We ran r²SCAN+rVV10 on Cl/h-BN (one atom on a free-standing monolayer with a single B vacancy) (remark: barely checked against measurements) and found that its binding energy (at its deepest site, against the free atom, positive if bound) is 2.40 eV, its energy relative to ½ Cl2 (at its deepest site) is -1.11 eV and its energy relative to an adatom on the pristine sheet (at its deepest site) is -1.76 eV.